[r²SCAN+rVV10 with HSE06 band edges] SiO₂ (101) (P4₁2₁2)/In₆WO₁₂ (0001) (R3̄) heterointerface: valence offset (film less substrate) = -0.353 eV, conduction offset (film less substrate) = 3.48 eV
[r²SCAN+rVV10 with HSE06 band edges] CaB₂O₄ (001) (Pbcn)/InP (110) (F4̄3m) heterointerface: valence offset (film less substrate) = -2.50 eV, conduction offset (film less substrate) = 3.34 eV
[r²SCAN+rVV10 with HSE06 band edges] Fd-3m Si(110) on Pmc21 InGaN2(100) [wurtzite (11-20)]: valence offset (film less substrate) = 0.943 eV, conduction offset (film less substrate) = 0.465 eV
[r²SCAN+rVV10 with HSE06 band edges] Pca21 HfO2(100) on I-42d CuBS2(101): valence offset (film less substrate) = -3.30 eV, conduction offset (film less substrate) = 0.00186 eV